Calculated properties

HSE06+D3(BJ) run on tetragonal SiGeS4 in No. 88 (remark: doubtful: it includes the strain energy of another functional's geometry) finished: alloy formation enthalpy from the P42/nmc parent compounds GeS2 and SiS2 = -4.217 meV atom⁻¹